DFT results

At the PET-OMat-S (machine-learned potential) level, GaAl2As3 (P3m1, trigonal) shows a κl,avg (300 K) of 35.98 W/(m K), a lattice thermal conductivity κ⊥ (normal to c) at 300 K of 39.07 W/(m K), a lattice thermal conductivity parallel to c (300 K) of 29.80 W/(m K) and a mean κ_lat of the monoisotopic crystal at T = 300 K of 36.36 W/(m K).
According to r2SCAN meta-GGA, Mg2TeS (P-4m2) has a κl,avg (300 K) of 14.57 W/(m K), a lattice thermal conductivity κ⊥ (normal to c) at 300 K of 16.23 W/(m K), a lattice thermal conductivity parallel to c (300 K) of 11.26 W/(m K) and a mean κ_lat of the monoisotopic crystal at T = 300 K of 15.54 W/(m K).
At the PET-OMat-S (machine-learned potential) level, CuBS2 (I-42d) shows a κl,avg (300 K) of 8.551 W/(m K), a lattice thermal conductivity κ⊥ (normal to c) at 300 K of 8.123 W/(m K), a lattice thermal conductivity parallel to c (300 K) of 9.408 W/(m K) and a mean κ_lat of the monoisotopic crystal at T = 300 K of 8.674 W/(m K).
At the DFT (PBEsol) level, AgAlGeO4 (I-4, tetragonal) (remark: doubtful) shows a κl,avg (300 K) of 2.200 W/(m K).
At the PET-MAD-S 1.6 (machine-learned potential) level, Li2GeF6 (P-31m) shows a κl,avg (300 K) of 3.785 W/(m K), a lattice thermal conductivity κ⊥ (normal to c) at 300 K of 3.459 W/(m K), a lattice thermal conductivity parallel to c (300 K) of 4.436 W/(m K) and a mean κ_lat of the monoisotopic crystal at T = 300 K of 3.808 W/(m K).
According to DFT (PBEsol), cubic CdS (F-43m, cubic) has a κl,avg (300 K) of 15.71 W/(m K) and a mean κ_lat of the monoisotopic crystal at T = 300 K of 16.61 W/(m K). Measurements on CdS (phase not stated) find a thermal conductivity of 16 W/(m K) (300 K, lattice part).
At the r2SCAN meta-GGA level, Al4PN3 (P-43m, cubic) (remark: doubtful) shows a κl,avg (300 K) of 69.62 W/(m K) and a mean κ_lat of the monoisotopic crystal at T = 300 K of 69.64 W/(m K).
According to PET-MAD-S 1.6+D3(BJ) (machine-learned potential), Al3P2Sb (I-4m2, tetragonal) has a κl,avg (300 K) of 31.75 W/(m K), a lattice thermal conductivity κ⊥ (normal to c) at 300 K of 36.61 W/(m K) and a mean κ_lat of the monoisotopic crystal at T = 300 K of 32.17 W/(m K).